DFT results

amorphous InGaZnO4, O atom (bonded to 1 In, 1 Ga and 2 Zn; 3.21 Å from the defect) at interstitial H (charge -1; as a hydroxyl; nearest metals Zn at 2.6 Å, Zn at 2.7 Å, In at 2.7 Å, In at 2.9 Å and Zn at 3.4 Å) by LAK on r2SCAN geometries (remark: such values missed their lab check; a learned potential made the glass; it may ionize in a larger cell; metals trap two of the electrons, and in HSE06 such forms are almost never as stable as charge +1) → ¹⁷O quadrupolar coupling constant C_Q 3.29 MHz